Simulation summary

According to r2SCAN+rVV10, 4H-SiC(0001), with one H on each top Si atom, after adsorbing 6.1 HF per nm² (0.98 nm² cell) (remark: a rebuilt layer, which a real surface needn't reach; from a provisional projection; on the hexagonally stacked one of this polytype's two terraces) has a pre-modification mean ICOHP of the back bonds to C that survive, at surface Si that becomes bonded to 1 added F of -7.02 eV and a post-modification mean ICOHP of surviving back bonds to C at surface Si bonded to 1 added F of -7.42 eV.